crystal & symmetry & case & method & volume [A^3/atom] \\
\hline
GeSiO4 & P321 & at 6 GPa & SCAN & 14.8 \\
GaAlNP & Pmm2 & +0.5% biaxial strain in the (001) plane & DFT (PBE) & 15.6 \\